non-crystalline SiO₂ of normal mass density from a bond-switching simulation, one NH3 molecule, bottleneck geometry for a single cell: centre to nearest atom of the empty glass 2.33 Å, ring composition 7 Si and 7 O, shortest guest–glass separation H···O 1.99 Å; r²SCAN+rVV10 (remark: the glass is a bond-switching model); length of the hop over the barrier 3.9 Å; largest net move of an atom of the glass in the hop over the barrier 0.6 Å; barrier of that single hop from its shallower side (at coarser settings) 0.78 eV; barrier of that single hop from its deeper side (at coarser settings) 1.16 eV
P2O5-SiO2 glass with an atomic ratio Si:P of 8:1 (model composition Si₃₂P₄O₇₄), one Xe atom, at one supercell's bottleneck, with a closest Xe–O contact of 3.06 Å and its centre 2.83 Å from the nearest atom of the empty host; r²SCAN+rVV10 (remark: the glass is a bond-switching model; bonds of the glass change; the gas only turns or shifts at the saddle; counted from a lower form of the glass); length of the hop over the barrier 0.1 Å; largest net move of an atom of the glass in the hop over the barrier 2.3 Å; barrier of that single hop from its shallower side (at coarser settings) 0.82 eV; barrier of that single hop from its deeper side (at coarser settings) 0.98 eV
OSG (SiCOH) with one methyl group per three Si atoms (modeled as Si₃₀C₁₀O₅₅H₃₀), one Xe atom, at one supercell's bottleneck, with a closest Xe–H contact of 2.77 Å and its centre 0.87 Å from the nearest atom of the empty host; r²SCAN+rVV10 (remark: the glass is a bond-switching model); length of the hop over the barrier 6.3 Å; largest net move of an atom of the glass in the hop over the barrier 2.0 Å; barrier of that single hop from its shallower side (at coarser settings) 0.57 eV; barrier of that single hop from its deeper side (at coarser settings) 1.10 eV
C₉₆H₅₄ model of a-C:H at 36 at% H, one Ne atom, bottleneck of a single cell, C27 ring, center 1.46 Å from nearest unperturbed host atom, min. contact Ne–H 1.97 Å; r²SCAN+rVV10 (remark: the glass is a bond-switching model); length of the hop over the barrier 6.5 Å; largest net move of an atom of the glass in the hop over the barrier 0.1 Å; barrier of that single hop from its shallower side (at coarser settings) 0.76 eV; barrier of that single hop from its deeper side (at coarser settings) 0.85 eV